First-principles data

* Co3 Fe4 (I4/mmm): MACE-MPA-0 (machine-learned potential) E_form -0.05 eV atom⁻¹
* Cu1 Ni8 Sb1 Sn2 (P3m1): GGA-PBEsol E_form -0.13 eV atom⁻¹
* Mg1 Se3 Te1 Zn3 (Amm2): HSE E_form -0.93 eV atom⁻¹
* BiNiO3 (bismuth nickelate) (R3m): GGA-PBEsol (remark: doubtful) E_form -1.03 eV atom⁻¹
* C3H3IN2O3 (P2_1/m): HSE06+D3(BJ) (remark: doubtful: it includes the strain energy of another functional's geometry) E_form -0.08 eV atom⁻¹
* Cu1 In3 Sb2 Te2 (P-4m2): DFT-LDA (remark: doubtful: it includes the strain energy of another functional's geometry) E_form -0.12 eV atom⁻¹
* In5Sn2 (C2/m): r²SCAN E_form 0.06 eV atom⁻¹
* ZrIrSi (P-62m): r²SCAN E_form -1.17 eV atom⁻¹
* La1 Mg1 N1 O1 (Pca2_1): GGA-PBEsol E_form -2.04 eV atom⁻¹
* Ag1 Cr4 Te8 Zn1 (F-43m): r²SCAN E_form -0.44 eV atom⁻¹
* Br1 Cl1 F1 H3 Si1 (Pnma): r2SCAN+rVV10 E_form -0.64 eV atom⁻¹
* Mo3 V2 (R-3m): r2SCAN-L (remark: doubtful: it includes the strain energy of another functional's geometry) E_form -0.13 eV atom⁻¹
* Ag1 In6 Sb1 (P4/mmm): BLYP (remark: doubtful: it includes the strain energy of another functional's geometry) E_form 0.12 eV atom⁻¹
* K4CdZnSn2 (C2/m): GGA-PBEsol E_form -0.19 eV atom⁻¹
* B2 CoFe: SevenNet-l3i5 (machine-learned potential) E_form -0.04 eV atom⁻¹
* Ca2 O10 Sb2 U1 (C2/m): SevenNet-0 (machine-learned potential) E_form -2.28 eV atom⁻¹
* Ga1 In1 Se1 Te1 (P-6m2): MACE-MPA-0+D3(BJ) (machine-learned potential) E_form -0.38 eV atom⁻¹
* Al1 Ga1 Rh2 Ti2 (P-6m2): optB88-vdW (remark: doubtful: it includes the strain energy of another functional's geometry) E_form -0.75 eV atom⁻¹
* Te8 Ti5 (C2/m): GGA-PBEsol E_form -0.75 eV atom⁻¹
* Al5 Pt4 Ta1 (P4/mmm): r²SCAN E_form -0.86 eV atom⁻¹
* In1 O3 Sn1 (P-31m): r2SCAN+D3(BJ) E_form -1.64 eV atom⁻¹
* Sc3Pd2In4 (P-6): r²SCAN E_form -0.74 eV atom⁻¹
* KLi3S2 (R-3m): MACE-MPA-0 (machine-learned potential) E_form -1.19 eV atom⁻¹
* Bi2 Hf6 Sn1 (P-62c): r²SCAN E_form -0.17 eV atom⁻¹
* Hf1 Mg1 Sb2 Ti2 (I4mm): r²SCAN E_form -0.46 eV atom⁻¹
* WGe2 (tungsten digermanide) (I4/mmm): GGA-PBEsol E_form -0.03 eV atom⁻¹
* Ca1 Ge1 Pd1 Si2 (I4mm): r²SCAN E_form -0.50 eV atom⁻¹
* Li1 Na1 Se2 Zn1 (P3m1): DFT-LDA (remark: doubtful: it includes the strain energy of another functional's geometry) E_form -0.98 eV atom⁻¹
* Au3 Mg4 Pb1 (R-3m): GGA-PBEsol E_form -0.43 eV atom⁻¹
* Mn1 Pt15 (Pm-3m): vdW-DF2 E_form 0.00 eV atom⁻¹
* ZrP2O6F2 (P-3m1): HSE06+D3(BJ) E_form -2.93 eV atom⁻¹
* Br3 I1 Mg1 Rb2 (Immm): rSCAN (remark: doubtful: it includes the strain energy of another functional's geometry) E_form -1.85 eV atom⁻¹